Crystal & System & Functional & Remark & Solute energy at the most stable free-surface site on either side of the fracture, relative to substitutional solution in bulk Mo (negative = segregates) [eV] \\
\hline
sigma-9 (221)[1$\bar{1}$0] symmetric tilt grain boundary in bcc Mo containing Ta & areal solute density 1/0.89 nm⁻² & r2SCAN & not checked against measurements & -0.06 \\